When the etch step (*N)2(*NH)SiCl + HCl(g) → (*N)(*NH)SiCl2 + *NH (HCl breaking the Si-N back bond (to *N)) on (0001)-oriented β-Si3N4 covered by NH2 and NH species at respective areal densities of 6.0 and 6.0 per nm² (1.50 nm² cell) is calculated with r2SCAN+rVV10 (remark: not checked against measurements), the reaction energy (from the separated reactants to the product) is 1.91 eV and the reaction energy (from the separated reactants to the product, at the best site found) is 0.72 eV.
When the etch step (*Si)(*SiH)2Si• + ClF3(g) → (*Si)(*SiH)2SiF + ClF2(g) (the dangling bond taking F from ClF3) on hydrogen-terminated silicon (110) with one Si-H bond per top-layer atom (1.25 nm² cell) is calculated with RPBE//r2SCAN+rVV10 (remark: not checked against measurements; other bonds change too), the reaction energy (from the separated reactants to the adsorbed products, before desorption) is -5.48 eV.
We ran HSE06-D3(BJ)//r2SCAN+rVV10 on the etch step *Al + *NH + HF(g) + HF(g) → *Al-F + *NH-H + HF(g) (HF splitting its H-F bond over Al and NH, with a second HF as the proton's relay) on (10-10)-oriented AlN with one Al–NH2 bond per surface Al and one N–H bond per surface N (0.93 nm² cell) (remark: not checked against measurements; other bonds change too) and found that its reaction energy (from the separated reactants to the separated products) is -0.59 eV, its reaction energy (from the separated reactants to the adsorbed products, before desorption) is -1.50 eV and its desorption energy of the gaseous product is 0.91 eV.
When CH3OH* → CH2OH* + H* on Mo(110) already carrying 6.2 × 10¹⁴ I adatoms/cm² (1.12 nm² cell) is calculated with RPBE//rev-vdW-DF2 (remark: not checked against measurements), the reaction energy (each species adsorbed separately) is 0.39 eV.